Computed values

HSE predicts that the (110) surface of MoRh4 (I4/m, no. 87) (12.8 Å thick) has a work function of 4.5 eV. r²SCAN gives a slab cut parallel to the (100) plane of YCu2Si2 (roughly 8 Å in thickness, outermost Cu sites occupied by Ag) a density of states within about 0.2 eV of the Fermi level of 0.416 states/eV per atom. GGA-PBEsol predicts that a neutral H interstitial in Mg8Rh2Au (P-1) (33-atom cell, from the pure elements) has a defect formation energy of -0.4 eV. GGA-PBEsol gives the (100) surface of Ta2VO6 (P42/mnm) (7.1 Å film) (remark: not the ground state) a work function of 4.9 eV. GGA-PBEsol gives Pu2Ni2Sn (P4/mbm, no. 127) (remark: not the ground state) a volume of 19 Å³ per atom. HSE gives the (100) surface of Cd3Hg2S3Se2 (C2, no. 5) (4.7 Å thick) a calculated band gap of 2.9 eV. HISS gives Fe5Pt4Ni (Pmmm, no. 47) a calculated band gap of 0.0 eV. HSE predicts that the (11-20) surface of CaBi2O6 (P-31m, no. 162) (11.1 Å thick) has an electron affinity of 5.9 eV. r²SCAN predicts that Co2NiAl3 (Cmmm, no. 65) has a longitudinal speed of sound in a polycrystal of 7.272 km/s, a transverse speed of sound in a polycrystal of 4.243 km/s and an elastic Debye temperature of 619.7 K. optB88-vdW predicts that the (010) surface of WP2 (C2/m, no. 12) (4.7 Å thick) has a work function of 5.2 eV. r²SCAN gives Li_Mg (site 1 of 3) in ordered Mg0.75Zn0.25O (Cm, no. 8) (1 out of 12) a lattice constant a of 11.59 Å, a lattice constant b of 3.273 Å, a lattice constant c of 5.676 Å, a mean distance from the doped site to its 4 nearest neighbours of 1.996 Å and a change in volume per atom of -0.749 %. AM05 gives La6As2S (C2/m, no. 12) a density of states within about 0.4 eV of the Fermi level of 1.079 states/eV per atom. HSE predicts that the (11-20) surface of HfCo2P2 (P-3m1) (12.7 Å film) has a work function of 4.5 eV. HSE predicts that a slab cut parallel to the (101) plane of CdO (roughly 10 Å in thickness, outermost Cd sites occupied by Zn) has a calculated band gap of 2.1 eV. PET-OMat-S (machine-learned potential) predicts that Zn substituting for Ga (next to 3 As and 1 P) in Ga3Al3PAs5 (Pmm2) (1 in 6) has a substitution energy of 0.6 eV. GGA-PBEsol gives the (100) surface of CaPd2InGa (P4/nmm) (6.5 Å film) a density of states within about 0.2 eV of the Fermi level of 0.421 states/eV per atom.